{"formula": "Ca2Ni2Ge", "sg": "C2/c", "xc": "SevenNet-l3i5 (machine-learned potential)", "formation enthalpy [eV per atom]": -0.44}
{"formula": "ordered Cd0.75Hg0.25S", "sg": "P-43m", "case": "Zn_{Hg} center, 1 in 4", "xc": "TPSS", "remark": "doubtful: it includes the strain energy of another functional's geometry", "ΔE_sub [eV]": -1.26}
{"formula": "CrCo7", "sg": "P-6m2", "case": "neutral Co vacancy (site 2 of 3), 24-atom cell, Co-rich", "xc": "PET-OMat-S (machine-learned potential)", "formation energy E_f [eV]": 1.81}
{"formula": "WS3 (tungsten trisulfide)", "sg": "P4/nmm", "xc": "DFT (LDA)", "remark": "doubtful: it includes the strain energy of another functional's geometry", "formation enthalpy [eV per atom]": -0.13}
{"formula": "Zr2TiVC4", "sg": "R3m", "case": "(11-20) facet, 6.3 Å film", "xc": "DFT-r2SCAN", "average nearest-neighbor distance [Å]": 2.047, "film thickness t from the outermost nuclear positions [Å]": 4.828, "minimum atomic pair distance r_min [Å]": 1.896}
{"formula": "ordered W0.625Mo0.375", "sg": "R32", "case": "(10-10) facet, 4.1 Å film", "xc": "r2SCAN+SOC", "work function Φ [eV]": 4.35}
{"formula": "Y2Pt10Al3Ga", "sg": "Amm2", "xc": "PET-OMAD-S (machine-learned potential)", "compression modulus [GPa]": 182}
{"formula": "L21 Co2MnGa", "xc": "r2SCAN+rVV10", "density of electronic states g(E) within roughly 0.4 eV on either side of the Fermi level [states/eV per atom]": 0.765, "spin polarization ratio near the Fermi energy [%]": 10.77, "maximum local spin moment [μB]": 2.978, "expt.": "ordered moment 3 μB (L21, for Mn)"}